Calculated properties

transition-state theory on rev-vdW-DF2//r2SCAN+rVV10 gives the reaction O-H* + MoCp2H2 → O-MoH2(C5H5)* + CpH (MoCp2H2 = bis(cyclopentadienyl)dihydridomolybdenum) at a full inhibitor layer of bis(dimethylamino)dimethylsilane (bound by SiMe2(NMe2)2 + H* → SiC4H12N* + C2H7N; 1.8 per nm²) on OH-terminated amorphous Al2O3 (7.2 OH nm⁻²) (supercell area 1.11 nm², p_gas = 10 Pa) (remark: not checked against measurements; one patch of a glass that a learned potential made; the slab has a lower form; with estimated vibrations) a log10 of the site-normalised net rate (s⁻¹) at 150 °C, parallel reactions not considered of -25.2, a log10 of the site-normalised net rate (s⁻¹) at 250 °C, parallel reactions not considered of -20.6 and a log10 of the site-normalised net rate (s⁻¹) at 350 °C, parallel reactions not considered of -17.4. transition-state theory on optB88-vdW//r2SCAN+rVV10 predicts that the reaction PhCOOH → C7H5O2* + H* (by O-H scission; PhCOOH = benzoic acid) on bare (0001) face of ruthenium (supercell area 1.01 nm², p_gas = 10 Pa) (remark: r2SCAN+rVV10 missed its lab check on sticking probabilities) has a log10 of the site-normalised net rate (s⁻¹) at 150 °C, parallel reactions not considered of 4.4, a log10 of the site-normalised net rate (s⁻¹) at 250 °C, parallel reactions not considered of 4.3, a log10 of the site-normalised net rate (s⁻¹) at 350 °C, parallel reactions not considered of 4.3 and a log10 of the site-normalised net rate (s⁻¹) at 450 °C, parallel reactions not considered of 4.2.